When Hg4Mg2SSe5 (space group P3m1, No. 156) (-3% biaxial strain in the (0001) plane, other dimensions held) is calculated with DFT-r2SCAN, the strain energy per atom is 19.32 meV atom⁻¹ and the average in-plane normal stress (+ tensile, − compressive) is -3.874 GPa. When Ba2IrO6 (space group Fm-3m, No. 225) (+3% biaxial strain in the (110) plane) is calculated with optB86b-vdW, the D(E) averaged from about 0.2 eV below to about 0.2 eV above EF is 0.651 states/eV per atom. When monoclinic AlNbO4 (-0.75% uniaxial strain along [010]) is calculated with DFT-PBEsol, the hole effective mass mh* harmonically averaged over directions is 2.813 m_0, the strain energy per atom is 0.579 meV atom⁻¹ and the uniaxial tensile stress (negative in compression) is -2.088 GPa. We ran DFT-HSE06 on MgCdSn2O6 (space group R3) and found that its calculated minimum direct band gap is 3.594 eV and its hole effective mass mh* harmonically averaged over directions is 2.254 m_0. We ran DFT-HSE06 on ordered Cd0.25Hg0.5Zn0.25Te (space group R3m, No. 160) (on the lattice of PbHg2ZnTe4) and found that its calculated band gap Eg is 0.0 eV. When CoCu7 (space group P2/m) (on the lattice of AgCu7) is calculated with DFT-PBEsol, the mean distance to the closest neighbouring atom is 2.557 Å and the average distance from the Co site to its 12 nearest neighbors is 2.568 Å. We ran RPA@r²SCAN on AgPd2Zn (space group Fm-3m, No. 225) and found that its formation enthalpy is -0.3 eV per atom. We ran DFT-PBEsol on Al3GaPd2Sc3 (space group P-6, No. 174) and found that its formation enthalpy is -0.8 eV per atom.